Computed values

α-quartz SiO2 in P3_221, H–Hf defect pair (H_i–Hf_Si), charge -1, C1 symmetry, local vibrational mode: the 2nd highest of 4 by RPBE at r2SCAN's lattice => harmonic vibrational frequency (72-site supercell, single k-point) 1463 cm^-1
Si(111), with one H on each top Si atom, gain peak (mostly the umbrella of CH3 bonded to Si) in the infrared difference spectrum (after less before, reacting groups only, field normal to the surface, 20 cm-1 line width) of the step Si-H* + SiMe3(NMe2) → Si-SiMe3* + HNMe2, 1.2 nm² cell by r2SCAN+rVV10 (remark: the product may have lower forms) => harmonic frequency ω 1267 cm^-1